DFT results

At the DFT (PBEsol) level, the band of the C-C stretch of CH3 bonded to C (mixed with the N-C stretch of CH3 bonded to N; the higher in wavenumber of 2 such; one mode per cell) at the reacting site before the step (O)2Hf(NEtMe)2* + H2O → (O)2Hf(NEtMe)(OH)* + HNEtMe (earlier: Hf(NEtMe)4 binds at O-H and loses NEtMe as HNEtMe, then the grafted group loses NEtMe as HNEtMe to another O-H) on a-SiO2 with 4.1 surface OH sites per nm² (1.5 nm² surface cell) (remark: such values missed their lab check in r2SCAN+rVV10; one small patch, and a learned potential made the glass) shows a band position (harmonic approximation) of 1031 cm-1.